Formula  Case  Theory  Remark  E$_{a}$ relative to separately adsorbed reactants [eV]
the reaction CHCHCH* + O* → CHCHC* + OH* on Rh(100)  -  optB88-vdW//rev-vdW-DF2  the same calculation in rev-vdW-DF2 missed its lab check  0.84
reaction Al(CH3CH(CH2)CH3)2* + ZrCpCl3* → Al(CH3CH(CH2)CH3)2Cl* + ZrCpCl2* on Al-terminated D023-ZrAl3(110)  -  optB88-vdW//rev-vdW-DF2  the same calculation in rev-vdW-DF2 missed its lab check; only an estimate, as no saddle converged  0.31
RuCl4* + Si* → RuCl3* + SiCl* on Ru(0001) (11.8 Si/nm² precoverage)  supercell area of 1.02 nm²  optB88-vdW//rev-vdW-DF2  the same calculation in rev-vdW-DF2 missed its lab check on clean surfaces' barriers; it may split as it lands; the layer has a lower arrangement that the search missed; the barrier may be too high, as the path starts above the reactants' lowest state; the surface itself rearranges; a lower path, on which other bonds change too, may exist; only an estimate, as no saddle converged  1.53
reaction Mo((CH3)3CN)2Cl2* + Si* → Mo((CH3)3CN)2Cl* + SiCl* on Mo(110) precovered with 11.4 Si per nm²  A = 1.75 nm²  rev-vdW-DF2  this method missed its lab check on clean surfaces' barriers; the surface itself rearranges; an adsorbed state may be short-lived  0.51
the reaction acac* + NH3* → Hacac* + NH2* on Ir(100)  Hacac: acetylacetone (enol), acac: acetylacetonate  RPBE//rev-vdW-DF2  -  1.09